First-principles data

When LiTa₆C₆F₂ [Pmma, No. 51] is calculated with r2SCAN, the driving force (−ΔE) for reaction with solid copper is 0.00 eV per Cu atom and the mass of Cu taken up in step 1 relative to initial sample mass is 0.0 %.
When titania [I4/mmm, No. 139] is calculated with r2SCAN, the driving force (−ΔE) for reaction with solid copper is 0.00 eV per Cu atom and the mass of Cu taken up in step 1 relative to initial sample mass is 0.0 %.
When HfNF [R3̄m, No. 166] is calculated with r2SCAN, the driving force (−ΔE) for reaction with solid copper is 0.00 eV per Cu atom and the mass of Cu taken up in step 1 relative to initial sample mass is 0.0 %.
When LaCoSi [P4/nmm, No. 129] is calculated with r2SCAN, the driving force (−ΔE) for reaction with solid copper is 0.08 eV per Cu atom and the mass of Cu taken up in step 1 relative to initial sample mass is 28.1 %.